DFT results

At the r²SCAN on HSE06 geometries level, In on Si's site next to In on Si's site in diamond cubic Si (Fd-3m) (charge -1, spin 1/2, about D3d symmetry, nucleus: Si with 4 Si at 2.34 to 2.37 Å, 3.71 Å from the atom with the most spin, mean of 6 alike) (remark: the isotropic part lacks core polarization) shows an isotropic ²⁹Si hyperfine coupling a of -19.8 MHz and an axial ²⁹Si hyperfine coupling b (A∥ = a + 2b) of -2.99 MHz.